a Ga vacancy near the interface of Al2O3 on As-terminated In0.5Ga0.5As(001), 8.3 Å into the In0.5Ga0.5As from interface 1, the upper As-terminated (001) face of In0.5Ga0.5As against Al2O3, at a site bonded to 4 As
functional: DFT-HSE06
remark: one site in one model; shallow levels aren't counted; the defect moves or rebonds away from this site
stable charge across the gap of In0.5Ga0.5As: 1 e